First-principles data

α-cristobalite SiO2(101) with 4.9 single silanols per nm², C atom (bonded to 3 H and C; one of 3 alike) of intact adsorbed Sc(MeCp)3, coverage 0.61 per nm²; r2SCAN on r2SCAN+rVV10 geometries (remark: partly dissociated, with a bond stretched by over 18%); Bader atomic charge q(C) in the electronic ground state: 0.04 e; q_Bader(C) with the core hole (hole charge included): -1.12 e; Bader electrons gained by the adsorbate upon core-hole creation (overestimates the charge transfer): 0.06; difference between the highest and lowest initial-state C 1s shifts of like atoms: 0.38 eV